compound & system & method & remark & isotropic component of the ¹⁷⁷Hf hyperfine tensor [MHz] & ¹⁷⁷Hf anisotropic hyperfine parameter b (A∥ = a + 2b) [MHz] \\
\hline
ferroelectric orthorhombic hafnium dioxide & tungsten-on-hafnium substitution, charge +1, spin 1/2, about C1 symmetry, nucleus: Hf with 7 O at 2.03 to 2.30 Å, 3.93 Å from the atom with the most spin & DD-PBE0 on HSE06 geometries & hardly checked against measurements for such a metal; the electron may be partly the host's own; the isotropic part lacks core polarization & 5.80 & 0.58 \\